Crystal; System; Functional; Electron affinity (EA) [eV]
full-Heusler Ru2CrGe; (100) facet, terminated by 2 Ru over CrGe, from the bulk band edges; r²SCAN; 3.51